DFT results

Calculations on Mg4ZnCd2O7 (Cm, monoclinic) with r2SCAN yield a formation energy per atom of -2.20 eV atom⁻¹.